DFT results

Formula  Space group  Case  Functional  Remark  Result
Hg3AsSe4I  -  sheet, biaxial strain ε∥ = +1%  LDA  -  computed smallest direct gap 2.124 eV
TiNbCN  #123  -  MACE-MPA-0 (machine-learned potential)  without LO-TO splitting  top optical phonon 525 cm-1
Ti3P-type Nb3Si  #86  -  BLYP  -  density of states within about 0.4 eV of the Fermi level 0.731 states/eV per atom
InAl3P2As2  #156  -  PBEsol  -  volume 22.8 Å³/atom
NbW3S7Se  #156  -  PBEsol  doubtful: it includes the strain energy of another functional's geometry  energy of formation -0.89 eV/atom
In3GaSe3S  #156  -  PBE+D3(BJ)  -  volume 27.3 Å³/atom
InNaO  #123  -  PBE  -  elastic constant C13 18.94 GPa; elastic constant C33 202.9 GPa; elastic constant C44 33.57 GPa; Poisson's ratio (Hill average) 0.196; longitudinal speed of sound in a polycrystal 4.284 km/s; transverse speed of sound in a polycrystal 2.633 km/s
Ge3Si3N8  #166  -1.2% [0001] uniaxial strain  HSE06@PBE  -  computed smallest direct gap 4.120 eV